DFT results

compound, case, theory, remark, result
individual Ru adatom on a one-atom-thick Al overlayer lattice-matched to its Ru(0001) substrate, -, PBEsol, the same calculation in r2SCAN+rVV10 missed its lab check on metal adatoms; the added element's arrangement is assumed, adatom binding energy relative to the free atom (negative = bound) -6.194 eV
α-cristobalite SiO2(101) with 4.9 single silanols per nm², "adsorbed product of the step O-Zr(NMe2)3* → O-ZrH(NMe2)2* + MeN=CH2 (earlier: Zr(NMe2)4 binds at O-H and loses NMe2 as HNMe2), coverage 0.61 per nm²", r2SCAN on r2SCAN+rVV10 geometries, the product may have lower forms, adsorbate-induced vacuum level shift relative to the adsorbate-free surface -0.44 eV
a 6-atom Ir cluster on bare MgO(100), "lowest form found, unreacted with the surface", rev-vdW-DF2, the same calculation in r2SCAN+rVV10 missed its lab check, "average adatom–adatom binding energy per atom of the cluster, isolated-adatom reference (positive = attractive) 2.88 eV; per-atom energy with the bulk metal as zero 2.65 eV; mean adsorption energy per atom relative to free atoms (positive = exothermic) 5.06 eV; dissociation energy into adsorbed 4-atom and 2-atom clusters 4.96 eV; dissociation energy into adsorbed 3-atom and 3-atom clusters 5.33 eV"
"isolated Cu atom on suspended defect-free single-layer 2H-WSe2, strained 6% biaxially in tension", -, RPBE on r2SCAN+rVV10 geometries, the same calculation in r2SCAN+rVV10 missed its lab check, "E_ads at the most favorable site, referenced to the isolated atom, positive for binding 0.75 eV; relative energy of the permeation transition state (reference: isolated atom) 0.18 eV"